DFT results

According to ωB97M-V//r2SCAN+rVV10, the reaction benzotriazole → C6H4N3* + H* (by N-H scission, opening one of the surface's Si-O bonds) on SiOCH model surface of methylated a-SiO2 (2.8 Si-CH3/nm², 1.4 OH/nm²) (surface cell area 1.45 nm²) (remark: r2SCAN+rVV10 missed its lab check on barriers; one patch of a glass that a learned potential made; the slab may have a lower form) has an activation barrier (from the adsorbed state) of 1.97 eV and a transition-state energy (relative to the separated reactants) of 1.03 eV.
At the ωB97M-V//r2SCAN+rVV10 level, the etch step (*Ge)(*Si)(*SiH)SiF + HF(g) → (*Ge)(*SiH)SiF2 + *SiH (HF breaking the Si-Si back bond; Ge in place of one of the site's Si neighbours) on silicon (100)-(2×1) with a single hydrogen on each dimer atom (1.18 nm² supercell) (remark: r2SCAN+rVV10 missed its lab check on barriers) shows an activation barrier (from the adsorbed state) of 1.77 eV, a transition-state energy (relative to the separated reactants) of 1.40 eV and a reverse barrier of 2.32 eV.
At the rev-vdW-DF2//r2SCAN+rVV10 level, the reaction [C4H7O]* + RuCp2 → C5H5* + [C4H7O]Ru(C5H5)* (RuCp2 = bis(cyclopentadienyl)ruthenium) at a full inhibitor layer of butanal (bound by butanal → C4H7O* + ½ H2; 5.6 per nm²) on bare TiN(100) (1.78 nm² cell) (remark: not checked against measurements; from a constrained structure, not a true saddle; its electronic state is in doubt) shows an activation barrier (from the adsorbed state) of 5.82 eV.
According to rev-vdW-DF2//r2SCAN+rVV10, the reaction N-[C2H6ClSi]* + MoCl5 → N-MoCl4* + [C2H6ClSi]Cl at a full inhibitor layer of dichlorodimethylsilane (bound by SiMe2Cl2 + H* → SiC2H6Cl* + HCl; 2.6 per nm²) on a-Si3N4 surface bearing 4.3 NH2 groups and 4.3 NH groups per nm² (surface cell area 1.16 nm²) (remark: not checked against measurements; from a constrained structure, not a true saddle; its edge-sharing tetrahedra may be unusually reactive; its electronic state is in doubt; one patch of a glass that a learned potential made; the slab has a lower form) has an activation barrier (from the adsorbed state) of 3.59 eV.
At the RPBE//r2SCAN+rVV10 level, the reaction GeH4(g) + H* → GeH3* + H2(g) (exchange with a surface group; the molecule's Ge atom gives one of its own H atoms to the leaving group, and takes the surface's) at a surface Si atom on H-covered Si(001)-(2×1) whose reaction site has one Ge atom directly underneath (2.36 nm² supercell) (remark: not checked against measurements; a lower path may exist) shows an activation barrier (from the adsorbed state) of 1.99 eV, a transition-state energy (relative to the separated reactants) of 2.16 eV, a reverse barrier (from the adsorbed products) of 2.12 eV and an overall barrier (largest rise from any state to a later one, desorption included) of 2.16 eV.
At the r2SCAN+rVV10 level, the reaction SiH3* + H* → SiH2* + H2(g) (elimination from an adsorbed fragment; the group's H leaves with the other site's H, and its Si atom bonds to that site) at an atom of a step's edge and the lower terrace's nearest (C-SiH3 and Si-H) on otherwise H-terminated 4H-SiC(0001) with bilayer steps (2.62 nm² supercell) (remark: not checked against measurements; a lower path may exist) shows an activation barrier (from the start of the path) of 2.87 eV and a reverse barrier (from the adsorbed products) of 2.14 eV.
According to RPBE//r2SCAN+rVV10, the reaction Ru(PhEt)(Et-chd) → Ru(PhEt)* + Et-chd* (Ru(PhEt)(Et-chd) = (1-ethyl-1,4-cyclohexadiene)(ethylbenzene)ruthenium) on bare W(110) (1.13 nm² cell) (remark: r2SCAN+rVV10 missed its lab check on barriers; crowded by its periodic images; from a constrained structure, not a true saddle; the adsorbed molecule has a nearly broken bond) has an activation barrier (from the adsorbed state) of 0.38 eV.
At the optB88-vdW//r2SCAN+rVV10 level, the reaction Ru(tmm)(CO)3 → Ru(tmm)(CO)2* + CO (Ru(tmm)(CO)3 = tricarbonyl(trimethylenemethane)ruthenium) on amorphous Al2O3 with 7.2 OH per nm² (1.11 nm² cell) (remark: r2SCAN+rVV10 missed its lab check on barriers; a lower path may exist; one patch of a glass that a learned potential made; the slab has a lower form) shows an activation barrier (from the adsorbed state) of 1.47 eV and a transition-state energy (relative to the separated reactants) of 0.57 eV.
At the r2SCAN+rVV10 level, the reaction Ga(CH3)3(g) → Ga(CH3)2* + CH3* (dissociative adsorption; Ga(CH3)2 goes to the N rest atom and CH3 to the Al adatom) at an adatom and the nearest rest atom (bare Al and bare N) on AlN (000-1) surface, 2×2, Al adatoms, otherwise adsorbate-free (1.00 nm² supercell) (remark: this method missed its lab check on barriers) shows an activation barrier (from the adsorbed state) of 0.13 eV, a transition-state energy (relative to the separated reactants) of -2.80 eV and a reverse barrier of 0.73 eV.
According to rev-vdW-DF2//r2SCAN+rVV10, the reaction SiH3CH3(g) → SiH2CH3* + H* (dissociative adsorption) at the two atoms of one dimer (bare Si and bare Si) on clean Si0.25Ge0.75(001)-2×1 (2.51 nm² cell) (remark: r2SCAN+rVV10 missed its lab check on barriers; one random arrangement of the alloy) has an activation barrier (from the adsorbed state) of 0.36 eV, a transition-state energy (relative to the separated reactants) of -0.09 eV, a reverse barrier of 1.89 eV and an overall barrier (largest rise from any state to a later one) of 0.36 eV.
At the HSE06-D3(BJ)//r2SCAN+rVV10 level, the reaction O-H* + O-Ti(NMe2)3* → (O)2Ti(NMe2)2* + HNMe2 (later ligand exchange; following O-H* + Ti(NMe2)4 → O-Ti(NMe2)3* + HNMe2; the grafted Ti is bonded to one O of the surface) on hydroxylated anatase TiO2(001) with 4.7 terminal OH/nm² (1.28 nm² supercell) (remark: r2SCAN+rVV10 missed its lab check on barriers; may be largely strain) shows an activation barrier (from an intermediate) of 0.10 eV, a reverse barrier (from the adsorbed products) of 0.27 eV and an overall barrier (largest rise from any state to a later one, desorption included) of 0.23 eV.
At the rev-vdW-DF2//r2SCAN+rVV10 level, the reaction P (adatom) + Si (top layer) → P (top layer) + Si (adatom) (an adatom's exchange into the top layer) on clean Si(001)-(2×1) surface, εxx = εyy = −3.0% (2.22 nm² supercell) (remark: not checked against measurements) shows an activation barrier of 0.89 eV and a reverse barrier of 0.54 eV.
At the optB88-vdW//r2SCAN+rVV10 level, the reaction Ru(C6H6)(chd) → Ru(C6H6)* + chd (Ru(C6H6)(chd) = (benzene)(1,3-cyclohexadiene)ruthenium) on native copper oxide modeled as Cu2O(100) with 5.6 bridging OH nm⁻² (surface cell area 1.43 nm²) (remark: r2SCAN+rVV10 missed its lab check on barriers; a lower path may exist; from a constrained structure, not a true saddle) shows an activation barrier (from the adsorbed state) of 2.59 eV and a transition-state energy (relative to the separated reactants) of 1.62 eV.
According to RPBE//r2SCAN+rVV10, the etch step *TiCl + *Cl → TiCl2(g) (the Ti is an adatom, and takes Cl from the terrace) on Cl-covered Ti(0001) (0.8 Cl atoms per nm² on the terrace) (1.19 nm² supercell) (remark: not checked against measurements; its electronic state is in doubt; r2SCAN+rVV10's magnetism here may be an artefact; the saddle may be that of another motion) has an activation barrier of 0.19 eV and a reverse barrier (from the adsorbed products) of -0.01 eV.
At the r2SCAN+rVV10 level, the reaction O-Hf(NMe2)3* + H2O → O-Hf(NMe2)2(OH)* + HNMe2 (co-reactant's ligand exchange; following O-H* + Hf(NMe2)4 → O-Hf(NMe2)3* + HNMe2; the grafted Hf is bonded to one O and one OH of the surface) on amorphous HfO2 with an areal OH density of 6.7 groups/nm² (1.19 nm² supercell) (remark: this method missed its lab check on barriers; a barrierless path may exist; one patch of a glass that a learned potential made; the barrier may be largely the molecule's release from another site) shows an activation barrier (from the adsorbed state) of 0.25 eV, a transition-state energy (relative to the separated reactants) of -0.62 eV, a reverse barrier (from the adsorbed products) of 0.83 eV and an overall barrier (largest rise from any state to a later one, desorption included) of 0.57 eV.
According to rev-vdW-DF2//r2SCAN+rVV10, the reaction SiH2* → SiH* + H* (decomposition of an adsorbed fragment; the group's H moves to a surface Ge atom that is two bonds from its site) bridging the two atoms of one dimer (Ge and Ge) on otherwise clean Ge(001)-2×1 (2.56 nm² cell) (remark: r2SCAN+rVV10 missed its lab check on barriers) has an activation barrier of 1.17 eV and a reverse barrier of 0.94 eV.
According to rev-vdW-DF2//r2SCAN+rVV10, the ligand transfer F* + AlCl(CH3)2 → CH3* + AlFCl(CH3), which hands CH3 to a top Zr atom (originally bonded to 6 F; already with 2 CH3 in place of as many F) on β-ZrF4(100) (1.54 nm² cell) (remark: r2SCAN+rVV10 missed its lab check on barriers; a higher saddle may lie on the way; a lower path may exist; the barrier may be largely the molecule's release from another site; the saddle may be that of another motion; this method's largest rise lies between other states) has an activation barrier (from the adsorbed state) of 1.86 eV, a transition-state energy (relative to the separated reactants) of 0.60 eV and a reverse barrier (from an intermediate) of 1.01 eV.